## adsorbate-free Cu(100), surface Cu atom (bonded to H and 8 Cu; level with the adsorbate-free surface's top heavy atom; one of 4 alike) beside the adsorbed product of the step H2O → OH* + H* (H2O dissociates at a bond to H), coverage = 0.99/nm2
RPBE ΔSCF on r2SCAN+rVV10 geometries results
remark: the product may have lower forms
Cu 2p3/2 binding energy (referenced to the Fermi level, calibrated to one measured line): 932.63 eV
Cu 2p3/2 binding energy shift relative to the substrate peak: -0.18 eV